## a free-standing (-111) film of 10 cation layers cut from monoclinic (P21/c) Hf0.5Zr0.5O2, Hf and Zr in alternate planes, bare
r²SCAN+rVV10 results
remark: not checked against measurements
effective coordination number in cation layer 7 (counted from the face with the higher vacuum level): 6.7
effective coordination number in cation layer 8 (counted from the face with the higher vacuum level): 6.7
effective coordination number in cation layer 9 (counted from the face with the higher vacuum level): 6.8
effective coordination number in cation layer 10 (counted from the face with the higher vacuum level): 5.8

## antipolar o-ZrO2 (100) film (Pbca, freestanding, 7 cation layers thick), indexing cell: 10.1 × 5.3 × 5.1 Å, adsorbates: none
r²SCAN+rVV10 results
remark: not checked against measurements
effective coordination number in cation layer 7 (counted from the face with the higher vacuum level): 5.4

## vacuum-separated HfO2 (011) slab containing 8 cation planes and constructed from the non-centrosymmetric orthorhombic structure (space group Pca2_1), c as the polar axis, uptake of 3 H2O per surface in a 37 Å² cell
r²SCAN+rVV10 results
remark: not checked against measurements
effective coordination number in cation layer 7 (counted from the polarization's positive face): 6.7
effective coordination number in cation layer 8 (counted from the polarization's positive face): 6.4

## freestanding (001)-oriented film of θ-phase Al2O3 (C2/m, 7 cation layers thick), indexing cell: 11.8 × 2.9 × 5.6 Å, adsorbates: none
r²SCAN+rVV10 results
remark: not checked against measurements
effective coordination number in cation layer 7 (counted from the face with the higher vacuum level): 3.9

## free-standing wz-GaN(0001) (bulk space group P6_3mc, thickness of 10 cation layers), 2×2 slab, F⁻ on the positive side and H⁺ on the negative side, each at a coverage of 3 per 35 Å²
r²SCAN+rVV10 results
remark: not checked against measurements
effective coordination number in cation layer 7 (counted from the polarization's positive face): 4.0
effective coordination number in cation layer 8 (counted from the polarization's positive face): 4.0
effective coordination number in cation layer 9 (counted from the polarization's positive face): 4.0
effective coordination number in cation layer 10 (counted from the polarization's positive face): 4.0